Calculated properties

rev-vdW-DF2 predicts that the band of the Sn-H stretch of SnH bonded to three Si (one mode per cell) at the reacting site before the step H* + H* → H2(g) (at the two atoms of one dimer (Si-H and Sn-H)) on otherwise clean Si(001)-2×1 (2.4 nm² cell) (remark: not checked against measurements) has a surface-normal component of the infrared intensity per cell of 38 km/mol.